Q: What does r²SCAN+U give for Zn₃Al₄Cr₂O₁₂ (C2/m, #12)?
A: The atomic volume is 10 Å^3/atom.

Task: estimate the DFT-r2SCAN result for Sc₃Ag₂Al₂ (Cmmm, #65).
Answer: atomic volume 19 Å^3/atom

Q: What does DFT-r2SCAN give for Ba₅NiAg (C2/c, #15)?
A: The atomic volume is 50 Å^3/atom.

Q: What does DFT-r2SCAN give for Sr2PbHfO6 (P21/c)?
A: The atomic volume is 14 Å^3/atom.

Task: estimate the DFT-r2SCAN result for Li₅HF₄ (R3̄m, #166).
Answer: atomic volume 8 Å^3/atom

Task: estimate the DFT-r2SCAN result for ZrTiMnIr (F4̄3m, #216).
Answer: atomic volume 15 Å^3/atom

Task: estimate the r²SCAN+rVV10 result for FrHTe (Amm2, #38).
Answer: atomic volume 36 Å^3/atom

Task: estimate the r²SCAN+U result for AlVF5 (Immm).
Answer: atomic volume 12 Å^3/atom

Q: What does DFT-r2SCAN give for Ni₂Pd₄Cu (P1, #1)?
A: The atomic volume is 13 Å^3/atom.

Task: estimate the DFT-r2SCAN result for La₈IrGe₂ (C2/m, #12).
Answer: atomic volume 33 Å^3/atom

Q: What does DFT-r2SCAN give for InRhPuO₆ (P3̄1c, #163)?
A: The atomic volume is 12 Å^3/atom.

Task: estimate the r²SCAN+rVV10 result for TlZnInCl₆ (P312, #149).
Answer: atomic volume 28 Å^3/atom

Task: estimate the DFT-r2SCAN result for Y2Zn2Se (R-3m).
Answer: atomic volume 22 Å^3/atom

Task: estimate the DFT-r2SCAN result for BaHg (Pm-3m).
Answer: atomic volume 36 Å^3/atom

Task: estimate the r²SCAN+rVV10 result for Fr2EuCl4 (I4/mmm).
Answer: atomic volume 39 Å^3/atom

Q: What does r²SCAN+rVV10 give for LiGaCl₄ (lithium tetrachlorogallate) (I4̄, #82)?
A: The atomic volume is 25 Å^3/atom.